At the TASK on r²SCAN+rVV10 geometries level, WSe₂ (2H polytype, P63/mmc) containing 6.7×10²⁰ Br atoms per cm³ on 2.08% of its Se lattice sites (bulk layered material, ordered neutral dopants, lattice constants fixed at pristine r2SCAN+rVV10 values, SOC neglected) (remark: the same calculation in HSE06 missed its lab check) shows a calculated ΔE_g on doping (host-like band edges) of -0.048 eV.
At the HSE06 on r²SCAN geometries level, α-Ga₂O₃:H (R-3c) with H_O on 2.08% of O sites, 1.3×10²¹ cm⁻³ (neutral dopants arranged periodically, fixed undoped r2SCAN cell, without spin-orbit interaction) (remark: this method missed its lab check) shows a calculated ΔE_g on doping (host-like band edges) of 0.086 eV.